Computed values

Calculations on Sc$_3$PdGa$_3$ in Cmcm (spin-orbit: if heavy) with isotropic Eliashberg theory in r2SCAN yield a superconducting critical temperature T$_c$ (isotropic Migdal–Eliashberg, r2SCAN, with any spin–orbit coupling correction) of 2.4 K.
With the bands' velocities (r2SCAN, with PBEsol's spin-orbit correction), we obtain for Ta$_2$V$_3$Ge in P6$_3$/mmc an unscreened plasma frequency ω$_p$ from the r²SCAN functional of 2.92 eV.